a free-standing (011) film of 8 cation layers cut from monoclinic (P21/c) HfO2, with 3 NH3 taken up on each face per 37 Å² cell
functional: r²SCAN+rVV10
remark: not checked against measurements
surface energy (mean of both faces, relative to the crystal and free NH3 at 0 K): 0.34 J/m2
energy relative to the bulk monoclinic (P21/c) phase and free NH3 at 0 K: 99.3 meV per cation
energy change from the bare film (per NH3 taken up, negative if favorable): -1.274 eV

antipolar Pbca Hf₀.₅Zr₀.₅O₂ (201) slab in vacuum (8 cation layers), indexing cell: 10.0 × 5.2 × 5.1 Å, cation order: alternating Hf/Zr planes, adsorbates: none
functional: one-shot HSE06 on r²SCAN+rVV10 orbitals and geometries
remark: not checked against measurements
surface energy (mean of both faces): 1.52 J/m2
energy relative to the bulk monoclinic (P21/c) phase: 497.0 meV per cation
energy of the crystal that it was cut from relative to the bulk monoclinic (P21/c) phase: 54.8 meV per cation

a free-standing (001) film of 2 cation layers cut from tetragonal (P42/nmc) ZrO2, indexed on a 3.6 × 3.6 × 5.2 Å cell, bare
functional: one-shot HSE06 on r²SCAN+rVV10 orbitals and geometries
remark: not checked against measurements
surface energy (mean of both faces): 1.16 J/m2
energy relative to the bulk monoclinic (P21/c) phase: 1033.0 meV per cation
energy of the crystal that it was cut from relative to the bulk monoclinic (P21/c) phase: 96.6 meV per cation